Calculated properties

wurtzite ZnO, Li(Zn)–Li(i) center, Cs-symmetric defect, net charge 0 | DFT (r2SCAN) (remark: the structure may be metastable in r2SCAN) | 2nd-shortest Li-O bond distance at the defect site: 1.817 angstrom | d_min(Li–O) at the defect: 1.807 angstrom | net μ_spin: 0 μ_B